Calculated properties

NiAlNO (space group P4/nmm), (101) surface, 15.6 Å film by PET-OMAD-S (machine-learned potential) => surface energy 0.76 J m-2
Pd3S2 (space group No. 155), (0001)-oriented surface, slab thickness = 10.3 Å by r2SCAN meta-GGA => electronic density of states near the Fermi level (within about 0.2 eV) 0.512 states/eV per atom
RbMgAgTe2 (space group I-4m2), (100) surface, 9.0 Å film by SOGGA (remark: doubtful: the cells may differ in a second way, such as a distortion that only some of them made, so their differences needn't come from the stated change) => theoretical band gap E_g 1.43 eV
Rb2LiCrBr6 (space group No. 164), (10-10)-oriented surface, slab thickness = 18.9 Å by r2SCAN meta-GGA => maximum local spin moment 2.959 μB
Ni4AuS8 (space group F-43m), neutral Au-on-Ni antisite, 26-atom cell, from the pure elements by r2SCAN+rVV10 => formation energy E_f 2.04 eV
VCuGa2 (space group No. 123), neutral copper vacancy defect, periodic cell with 32 atoms by r2SCAN meta-GGA => electronic density of states near the Fermi level (within about 0.4 eV) 0.360 states/eV per atom
ScPd5Te (space group P4/mmm), P substituting for Te, 1 in 4 by PBEsol+DMFT => largest local d moment surviving at long times in the paramagnet 0.017 μB, instantaneous d-shell moment (maximum over sites) 0.689 μB
ScNbO4 (space group C2/m) by r2SCAN meta-GGA => average volume per atom 13.7 A^3/atom
Ga4SeSTe4 (space group No. 8) by r2SCAN meta-GGA => density 5.030 g cm⁻³, avg. NN distance r_NN 2.434 Å, lattice constant a 7.233 Å, lattice constant b 12.11 Å, unit cell dimension c 7.229 Å, cell angle beta (conventional cell) 110.2 °
stannite-type Cu2HgSnTe4, substitutional germanium on the tellurium site, sublattice concentration 1/16 by N12 => substitutional energy 1.47 eV
Hf3TiS8 (space group R-3m), sheet, 2 layers by HSEsol+SOC => ionization potential 6.74 eV
WTiMo2Te8 (space group No. 187) by OFR2 => electronic density of states near the Fermi level (within about 0.4 eV) 0.269 states/eV per atom
Sc6As2Te3Se (space group P-1) by r2SCAN+SOC => electronic density of states near the Fermi level (within about 0.4 eV) 0.509 states/eV per atom
Cs3Na3As2 (space group No. 166), substitutional silicon on the arsenic site, sublattice concentration 1/8 by r2SCAN+D4 => total spin moment m_s of the cell 1 μB, maximum local spin moment 0.453 μB
Hf6SiBi2 (space group No. 157), neutral hafnium vacancy defect (11-fold site), periodic cell with 27 atoms by OFR2 => electronic density of states near the Fermi level (within about 0.4 eV) 0.447 states/eV per atom
L12 TaCo3 (space group No. 221), substitutional manganese on the cobalt site, sublattice concentration 1/24 by DFT (PBEsol) => electronic density of states near the Fermi level (within about 0.4 eV) 1.067 states/eV per atom, spin polarization ratio near the Fermi energy -0.35 %, total spin moment m_s of the cell 1.501 μB, maximum local spin moment 1.486 μB
LuPd2Si2 (space group No. 139), neutral silicon vacancy defect, 25-atom supercell, elemental reference states by PET-OMAD-S (machine-learned potential) => formation energy E_f 2.07 eV
Ta5Mo (space group No. 164) by DFT (PBEsol) => electronic density of states near the Fermi level (within about 0.2 eV) 1.074 states/eV per atom, Voigt–Reuss–Hill shear modulus 67.52 GPa, Hill-averaged Young's modulus 183.6 GPa, C11 304.9 GPa, C12 176.9 GPa, C13 174.8 GPa
Ba2Sr8Mg (space group No. 12), (110)-oriented surface, slab thickness = 12.1 Å by r2SCAN+SOC => WF 2.42 eV
SrPbCuO3 (space group No. 15) by r2SCAN meta-GGA (remark: doubtful: the cell and its end members may not have kept one structure) => Sr2CuO3–Pb2CuO3 mixing energy (Immm endmembers as reference) -15.55 meV per atom
Cu4MnTeSe3 (space group No. 8) by HSE06 hybrid DFT => maximum local spin moment 4.157 μB
Ti2NbPd9 (space group No. 123), neutral palladium vacancy defect (site 3 of 4), 48-atom supercell, elemental reference states by SevenNet-0 (machine-learned potential) => formation energy E_f 1.49 eV
Nb4AgSnC2 (space group No. 187), (11-20)-oriented surface, slab thickness = 4.8 Å by HSE06 hybrid DFT => WF 3.95 eV
HgZn2Te3 (space group No. 6), neutral tellurium self-interstitial, 24-atom supercell, elemental reference states by DFT-LDA => formation energy E_f 2.45 eV
MgZr3 (space group No. 59), (100)-oriented surface, slab thickness = 10.3 Å by DFT-LDA => WF 4.31 eV
Nb2Ir6AlSi3 (space group I4mm) by DFT (PBEsol) => E_form -0.67 eV atom⁻¹
Ag6Al (space group No. 148), neutral silver vacancy defect, Al-rich limit, 28-atom supercell by DFT-LDA (remark: doubtful: it includes the strain energy of another functional's geometry) => formation energy E_f 1.11 eV
Hf3Cu (space group P4/mmm), (110) surface, 4.4 Å film by r2SCAN meta-GGA => surface energy 1.78 J m-2
CdAs2 (space group No. 98), substitutional niobium on the cadmium site, sublattice concentration 1/8 by DFT-LDA (remark: doubtful: the moment doesn't fit the electron count, so bands are partly filled on this k-mesh) => total spin moment m_s of the cell 1.141 μB, maximum local spin moment 0.918 μB
GaAl3P2Sb2 (space group Cm) by DFT (PBEsol) (remark: doubtful) => directional harmonic mean hole mass ⟨1/m_h*⟩⁻¹ 0.201 mₑ
GaAl3P2As2 (space group No. 156), (11-20)-oriented surface, slab thickness = 9.8 Å by r2SCAN+rVV10 => E_vac − E_CBM 3.84 eV
Zr2Ta3C5 (space group No. 166) by MGGAC => electronic density of states near the Fermi level (within about 0.4 eV) 0.257 states/eV per atom